interstitial H near the interface of Si3N4 on Si(001) (2.1 Å into the Si from interface 1, bonded to 1 Si at charge +1, bonded to 1 Si at charge -1, Fermi level at the VBM of Si, against H2 molecules) was studied in HISS (remark: one site in one model; its depth differs with its charge; not checked against measurements), where its ΔHf (q = +1) equals -0.12 eV.

Within r²SCAN+rVV10, the etch step *IrO2 + *O → IrO3(g) (the Ir is an adatom, and takes O from the terrace) on Ir(111) with 1.0×10¹⁴ O/cm² on its terrace (1.02 nm² cell) is found to have a net Bader charge on the reacting O atom at the saddle point of -0.83 e.

Mn on Si's site in beta-Si3N4 (P63/m) was studied in HSE06, where its nearest-neighbour distance dNN of Mn (neighbour: N), charge -2 equals 1.97 angstrom and its off-center displacement of Mn (charge state -2) equals 0.08 angstrom.

Within r²SCAN+rVV10 on rev-vdW-DF2 geometries, an ordered monolayer of the amine C18H39N (R-NH2 → RNH2*, R = octadecyl) on bare W(110) surface (3.54 molecules per nm², 1 per cell) (remark: not checked against measurements) is found to have a SAM formation energy per molecule vs the unfunctionalized surface and gas-phase precursor (negative if exothermic) of -2.82 eV and a φ (uncoated substrate) of 5.02 eV.

Niobium on the boron site in hexagonal boron nitride was studied in r²SCAN+rVV10 with HSE06 band edges, where its zero-phonon line for hole capture in charge state 0 equals 2.80 eV, its Franck-Condon shift dFC for capture of a hole by a center of charge 0 equals 0.41 eV, its average phonon energy for hole capture in charge state 0 equals 120 meV, its lower-bound estimate of the Huang–Rhys parameter S for hole trapping in charge state 0 equals 3.4, its ΔEb (classical, nonradiative hole capture, q = 0) equals 3.48 eV and its free-to-bound emission linewidth at room temperature (hole capture in charge state 0) equals 0.53 eV.

The O PKA in silica (SiO2) (α-quartz structure, bonded to 2 Si, 180-atom cell at 0 K, kicked along [-0.02 0.02 0.01 -1], 43° from pointing at a bonded neighbour, on a line that passes 1.1 Å from the Si atom 1.2 Å ahead, one trajectory after a recoil of 22.6 eV) was studied in r²SCAN molecular dynamics, where its PKA displacement magnitude Δr(t = 27.8 fs) equals 2.91 angstrom, its PKA displacement magnitude Δr(t = 41.33 fs) equals 3.51 angstrom, its PKA displacement magnitude Δr(t = 64.57 fs) equals 3.80 angstrom, its PKA displacement magnitude Δr(t = 93.65 fs) equals 3.70 angstrom, its PKA displacement magnitude Δr(t = 141.48 fs) equals 3.80 angstrom and its PKA displacement magnitude Δr(t = 208.79 fs) equals 3.92 angstrom.

The reaction MoCl5 → MoCl4* + Cl* at a full inhibitor layer of aniline (bound by aniline → C6H6N* + ½ H2; 3.4 per nm²), less one molecule per cell, on bare WC(0001), ending in W (0.88 nm² cell, gas at 10 Pa) was studied in transition-state theory on rev-vdW-DF2//r²SCAN+rVV10 (remark: not checked against measurements; from a constrained structure, not a true saddle; the true top may be higher; with estimated vibrations), where its Arrhenius activation energy Ea with the adsorbed state as initial state, T = 400 °C equals 0.51 eV, its log10[k(400 °C)/s⁻¹] for the adsorbed precursor state reacting equals 9.4, its log10 of the backward rate constant (s⁻¹) at 400 °C equals 11.9 and its log10 of forward reaction events per site per second at 400 °C, disregarding the reverse reaction equals 4.1.

YAu2 (I4/mmm) was studied in r²SCAN + SOC (remark: not checked against measurements), where its EPC constant λ equals 0.242, its transport electron-phonon coupling constant λtr along a equals 0.269, its c-axis transport electron–phonon coupling constant equals 0.220 and its ωln (log-averaged phonon frequency) equals 9.13 meV.

Within ωB97M-V//ωB97X-D3(BJ), the reactant complex of the gas-phase oxygen transfer Ir(MeCp) + N2O → IrO(MeCp) + N2 (triplet) (remark: not checked against measurements; strong spin-orbit coupling is left out) is found to have a relative enthalpy at 298 K (vs. separated reactants) of -108.4 kJ mol⁻¹.

Within PBEsol on HSE06 geometries, a Si dangling bond (backed by three C) (charge +1; 1.0 Å into the 4H-SiC from the interface at the Si face (0001) of 4H-SiC; nearest its centre are Si at 0.0 Å, C at 1.8 Å and C at 1.8 Å) in a stack of SiO2/4H-SiC (polar faces, model 3) (remark: atoms' shifts narrowly missed their lab check; one small model of the interface) is found to have an initial-state contribution to the defect-induced Si 2p binding-energy shift of an atom 0.0 Å from the defect's center of 1.71 eV, an initial-state contribution to the defect-induced C 1s binding-energy shift ΔEB, averaged over 2 atoms 1.8 Å from the defect center (algebraically lower of 2 distinct shifts at that distance) of 0.96 eV, a defect-induced C 1s core-level binding energy shift (initial-state approximation, single atom at 1.8 Å from the defect centre, higher-valued of 2 groups there) of 1.03 eV, a defect-induced Si 2p XPS binding energy shift in the initial-state approximation, averaged over 3 atoms located 2.9 Å from the center of the defect of 0.70 eV, a defect-induced Si 2p XPS binding energy shift in the initial-state approximation, averaged over 4 atoms located 3.1 Å from the center of the defect of 0.53 eV and an initial-state contribution to the defect-induced Si 2p binding-energy shift of an atom 3.2 Å from the defect's center of 0.52 eV.

Within ωB97M-V//ωB97X-D3(BJ), the gas-phase dissociative electron attachment e⁻ + MoO2Cl2(py) → MoO2Cl(py)⁻ + Cl (py: pyridine) (remark: not checked against measurements; spin-contaminated) is found to have an Eth (thermochemical, 0 K) of 1.58 eV.

Hydrogen at an interstitial site in cubic cadmium sulfide (F-43m, #216) was studied in r2SCAN, where its nearest-neighbour distance dNN of H (neighbour: S), charge +1 equals 1.35 angstrom.

Within r²SCAN+rVV10, HfO2:Y,Sc (P21/c monoclinic), Y on 6.25% and Sc on 6.25% of cation sites, compensating vacancies on 3.12% of O sites (stress-free, one quasi-random Hf28Y2Sc2O62 cell) (remark: not checked against measurements) is found to have a ΔE relative to the polar Pca2_1 phase of -34.5 meV per formula unit.

Within ωB97M-V//ωB97X-D3(BJ), the gas-phase dissociative ionization e⁻ + Hf(NEtMe)4 → Hf(NEtMe)3⁺ (rearranged) + NEtMe + 2 e⁻ (remark: not checked against measurements) is found to have an Eth (thermochemical, 0 K) of 8.98 eV.

A silicon vacancy defect in zincblende SiGe (F-43m, #216) (an ordered alloy, charge -1, spin 3/2, about Td symmetry, nucleus: Si with 4 Ge at 2.40 to 2.41 Å, 6.17 Å from the atom with the most spin, mean of 12 alike) was studied in HSE06 (remark: the isotropic part lacks core polarization), where its ²⁹Si principal hyperfine coupling constant (smallest in magnitude) equals -2.67 MHz, its middle principal silicon-29 HFC value by magnitude equals -2.76 MHz and its largest-magnitude principal value of the ²⁹Si hyperfine tensor equals -4.90 MHz.

the gas-phase reaction Ru(tBu-amd)2(CO)2 → Ru(tBu-amd)2(CO) + CO (tBu-amd: N,N'-di-tert-butylacetamidinato) was studied in r²SCAN-D4//PBE0-D3(BJ) (remark: this method missed its lab check), where its bond dissociation enthalpy (BDE) at 298 K equals 201.5 kJ mol⁻¹.

The reaction Hf* + NbF5(g) → [1 Nb in Hf's place, with 1 F adsorbed]* + HfF4(g) at a top Hf atom (originally bonded to 6 O) on clean m-HfO2(-111) (1.31 nm² cell) was studied in RPBE//r²SCAN+rVV10 (remark: not checked against measurements), where its energy of reaction for the conversion equals -0.60 eV.

An aluminum vacancy defect in Ni5Al3 intermetallic (Cmmm, #65) (the 2b Al site, with the a axis shorter than b) was studied in RPBE + dilute-defect thermodynamics (remark: not checked against measurements), where its effective defect formation energy in the stoichiometric compound at low temperature equals 1.37 eV.

Within ωB97M-V//r²SCAN+rVV10, the ligand transfer F* + AlCl(CH3)2 → CH3* + AlFCl(CH3), which hands CH3 to a top Zr atom (originally bonded to 6 F; already with 2 CH3 in place of as many F) on (100) face of β-ZrF4 (1.54 nm² cell) (remark: r2SCAN+rVV10 missed its lab check on barriers; a higher saddle may lie on the way; a lower path may exist; the barrier may be largely the molecule's release from another site; the ligand ends on another atom; the saddle may be that of another motion; this method's largest rise lies between other states) is found to have a highest overall barrier between any state and a later state, with the desorption step counted of 2.89 eV.

Within PBEsol ΔSCF on r²SCAN+rVV10 geometries, a C atom (in CH5AlN; bonded to 3 H and Al) of the adsorbed product of the step N-AlMe2* + NH3 → N-AlMe(NH2)* + CH4 (earlier: AlMe3 monomer binds at N-H and loses Me as CH4) on AlN(10-10) with one NH2 adsorbed at each top-layer Al site and one H at each top-layer N site (coverage 1.08 per nm²) (remark: not checked against measurements; the product may have lower forms) is found to have a C 1s XPS chemical shift vs. gas-phase Al(CH3)3 (its C bonded to 3 H and Al) of -1.66 eV.

Within r2SCAN, As on Al's site in alpha-Al2O3 (R-3c) (charge 0, atom: As with 6 O at 2.03 to 2.14 Å, part of the defect) is found to have a net Bader charge on As in the ground state of 1.75 e.

An O atom (in C4H9O; bonded to C, and to 3 Ru of the surface) of reacted butanal (turned into C4H9O (with H from the slab, on Ru)) on H-covered Ru(0001) (θ = 1 ML, fcc sites) (coverage 0.99 per nm²) was studied in r²SCAN ΔSCF on r²SCAN+rVV10 geometries (remark: its lab check passed, but had no case like this; other products may be lower), where its EB(O 1s) (EF = 0, calibrated to one experimental line) equals 531.21 eV.

Within r²SCAN-D4//ωB97X-D3(BJ), dissociative electron attachment to gas-phase Si(SiH3) giving SiH3⁻ and Si (remark: not checked against measurements) is found to have an Eth (thermochemical, 0 K) of 1.14 eV.

Within r²SCAN+rVV10, methyl alcohol adsorbed on a bare (110)-oriented GaAs substrate (coverage 0.74 per nm², intact) is found to have a shortest bond length between an O atom of the adsorbate and an Ga atom of the surface of 2.09 angstrom, a largest C-O bond length change, adsorbed minus free molecule of 0.022 angstrom, a largest O-H bond length change, adsorbed minus free molecule of 0.020 angstrom and a largest C-H bond length change, adsorbed minus free molecule of -0.007 angstrom.